First-principles data

Q: What does HSE06-D3(BJ)//r²SCAN+rVV10 give for the reaction Ru(chd)(CO)3 → Ru(chd)(CO)2* + CO (Ru(chd)(CO)3 = tricarbonyl(1,3-cyclohexadiene)ruthenium) at a full inhibitor layer of (dimethylamino)trimethylsilane (bound by SiMe3(NMe2) + H* → SiC3H9* + C2H7N; 2.8 per nm²), less one molecule per cell, on non-crystalline SiO2 with 4.1 surface OH groups per square nanometer (simulation cell cross-section 1.45 nm²) (remark: not checked against measurements; a product has no bond to the surface, and might desorb; one patch of a glass that a learned potential made; the slab has a lower form)?
A: The final-state energy with products adsorbed, relative to reactants at infinite separation is 0.82 eV and the energy of the separated products relative to the separated reactants is 1.04 eV.